Calculated properties

lutetium molybdate (Lu$_2$Mo$_3$O$_{12}$) (#113) was studied in r2SCAN, where its hole mass (in the ab plane) equals 36 m_e.
Within r2SCAN, SnScCuSe$_3$ (#11) is found to have a hole mass (along c) of 0.61 m_e, a hole mass (normal to the bc plane) of 1.3 m_e and a hole mass (along b) of 2.2 m_e.
Sr$_2$BaCs$_3$Br$_9$ (#164) was studied in r²SCAN+rVV10, where its hole mass (in the ab plane) equals 2.3 m_e and its hole mass (along c) equals 3.4 m_e.
Gd$_2$Cl$_5$ (#11) was studied in r²SCAN+rVV10, where its hole mass (at 3° from a) equals 1.6 m_e, its hole mass (along b) equals 2.6 m_e and its hole mass (at 3° from the normal to the ab plane) equals 8.4 m_e.
ZnBeSi$_2$As$_4$ (#82) was studied in r2SCAN, where its hole mass (in the ab plane) equals 0.39 m_e and its hole mass (along c) equals 0.38 m_e.
BiCuP2Se6 (P-31c) was studied in r²SCAN+rVV10, where its hole mass (in the ab plane) equals 1.6 m_e and its hole mass (along c) equals 1.7 m_e.
Within r²SCAN+U+rVV10, vanadium(III) oxybromide (VOBr) (#59) is found to have a hole mass (along b) of 2.1 m_e, a hole mass (along a) of 2.5 m_e and a hole mass (along c) of 35 m_e.
Within r2SCAN, K5PaO5 (C2/m) is found to have a hole mass (at 26° from [101]) of 2.9 m_e, a hole mass (along b) of 6.9 m_e and a hole mass (at 5° from [10−1]) of 9.7 m_e.
Within r2SCAN, Al$_4$SrBaO$_8$ (#44) is found to have a hole mass (along c) of 2.5 m_e, a hole mass (along a) of 10 m_e and a hole mass (along b) of 30 m_e.
Within r²SCAN+rVV10, MnBa$_2$P$_2$ (#72) is found to have a hole mass (along a) of 1.4 m_e, a hole mass (along c) of 1.4 m_e and a hole mass (along b) of 2.8 m_e.
Within r2SCAN, CdSbO$_2$Cl (#11) is found to have a hole mass (at 2° from [10−1]) of 1.2 m_e, a hole mass (along b) of 1.3 m_e and a hole mass (at 10° from [101]) of 2.8 m_e.
Within r2SCAN, Mo$_5$Hg$_2$O$_{16}$ (#13) is found to have a hole mass (at 4° from the normal to the bc plane) of 2.4 m_e, a hole mass (along b) of 2.8 m_e and a hole mass (at 4° from c) of 10 m_e.
Bi$_2$CmO$_4$Cl (#123) was studied in r2SCAN, where its hole mass (in the ab plane) equals 1.4 m_e.
Within r²SCAN+U+rVV10, titanium oxybromide (TiOBr) (#59) is found to have a hole mass (along a) of 1.8 m_e, a hole mass (along b) of 5.7 m_e and a hole mass (along c) of 10 m_e.
Within r²SCAN+rVV10, ZrBa$_2$Se$_4$ (#11) is found to have a hole mass (along b) of 0.51 m_e, a hole mass (at 2° from [10−1]) of 2.9 m_e and a hole mass (at 11° from [101]) of 4.4 m_e.
Within r²SCAN+rVV10, Nd$_2$(C$_2$O$_4$)$_3$·6H$_2$O (#2) is found to have a hole mass (along a) of 1.5 m_e.